Computed values

We ran DFT-r2SCAN on the tin germanide SnGe<sub>3</sub> in No. 160 (+1% biaxial strain in the (0001) plane) and found that its a-axis length is 4.221 Å, its unit cell dimension c is 20.42 Å, its D<sub>calc</sub> is 5.322 g/cm^3, its mean nearest-neighbour (NN) spacing is 2.520 Å, its shortest center-to-vertex distance in the Sn coordination polyhedron is 2.611 Å and its longest Sn bond length in the first coordination shell is 2.656 Å.
When face-centered cubic platinum (+0.75% biaxial strain in the (111) plane) is calculated with r2SCAN+SOC, the basal-plane ρλ is 4.614 10⁻¹⁶ Ω m², the ρλ product along [001] is 4.089 10⁻¹⁶ Ω m², the elastic strain energy is 1.516 meV atom⁻¹ and the average in-plane stress (tensile positive) is 2.138 GPa.
When AgPtNiZn in I-4m2 (on the lattice of MgPtNiZn) is calculated with LDA (VWN), the density of states within about 0.2 eV of the Fermi energy is 0.514 states/eV per atom, the average v<sub>F</sub> is 5.266 10⁵ m/s and the largest single-site spin moment (m<sub>max</sub>) is 0.000 μ_B.
When CaSn2 in P-3m1 is calculated with vdW-DF2, the lowest Γ-point phonon frequency excluding acoustic modes (imaginary reported as negative) is 104.4 1/cm.
We ran mBEEF on magnesium sulfide (MgS) in No. 136 and found that its calculated energy band gap is 4.61 eV.
We ran DFT-PBEsol on Be<sub>2</sub>Cd<sub>3</sub>STe<sub>4</sub> in No. 44 and found that its average volume per atom is 26.6 Å³/atom.
When the scandium aluminum nitride ScAlN<sub>2</sub> in No. 160 (+2% biaxial strain in the (0001) plane) is calculated with DFT-r2SCAN, the lowest Γ-point phonon frequency excluding acoustic modes (imaginary reported as negative) is 184.1 1/cm, the orientation-averaged phonon thermal conductivity at room temperature is 60.95 W/(m K), the phonon thermal conductivity κ<sub>ph</sub> in the plane normal to c at room temperature is 68.44 W/(m K), the κ<sub>ph</sub> ∥ c at room temperature is 45.98 W/(m K) and the isotopically pure lattice thermal conductivity κ<sub>pure</sub> at room temperature, averaged over x, y and z is 60.99 W/(m K).
We ran MACE-MPA-0+D3(BJ) (machine-learned potential) on NaCd<sub>2</sub>ScSe<sub>3</sub>S in No. 8 and found that its shear modulus (VRH average) is 8.56 GPa, its Young's modulus (Voigt–Reuss–Hill average) is 23.93 GPa, its ν<sub>VRH</sub> is 0.397, its longitudinal sound velocity v<sub>l</sub> (polycrystalline) is 3.483 km s⁻¹, its transverse elastic wave velocity in the polycrystal is 1.440 km s⁻¹ and its Θ<sub>D</sub> (elastic) is 159.3 K.
When Pb<sub>5</sub>S<sub>3</sub>Te<sub>2</sub> in No. 12 is calculated with DFT-r2SCAN (remark: doubtful), the effective mass of electrons is 0.16 m0.
We ran DFT-PBEsol on InAl<sub>2</sub>P<sub>2</sub>Sb in No. 8 (-1.2% uniaxial strain along [100]) and found that its elastic strain energy is 1.236 meV atom⁻¹ and its uniaxial stress (tension positive) is -1.327 GPa.
We ran DFT-PBEsol on cesium hexafluoroaurate (CsAuF<sub>6</sub>) in No. 148 (-3% biaxial strain in the (10-10) plane, other dimensions held) and found that its static relative permittivity is 4.7.
We ran LAK on the copper bismuth oxide CuBiO<sub>4</sub> in No. 82 and found that its effective mass of electrons is 0.55 m0.
We ran BEEF-vdW on La<sub>2</sub>CCl in No. 166 and found that its density of states within about 0.2 eV of the Fermi energy is 0.460 states/eV per atom, its average v<sub>F</sub> is 4.109 10⁵ m/s, its direction-averaged Drude plasma frequency is 3.211 eV, its basal-plane Drude plasma energy ħω_p is 3.784 eV, its Drude plasma frequency for light polarized along c is 1.514 eV and its ⟨ρλ⟩ (orientational average) is 21.78 10⁻¹⁶ Ω m².
We ran r2SCAN+rVV10 on intermetallic TiRuNiAl in No. 216 and found that its average v<sub>F</sub> is 3.399 10⁵ m/s.
We ran DFT-HSE06 on the scandium indium gallium nitride Sc<sub>3</sub>In<sub>3</sub>Ga<sub>2</sub>N<sub>8</sub> in No. 10 (-2.4% biaxial strain in the (010) plane) and found that its calculated E<sub>g</sub> (direct) is 2.728 eV.
When tin sesquiselenide (Sn<sub>2</sub>Se<sub>3</sub>) in No. 166 (on the lattice of Sn2Te3) is calculated with r2SCAN+rVV10 (remark: doubtful), the density of states within about 0.2 eV of the Fermi energy is 0.245 states/eV per atom.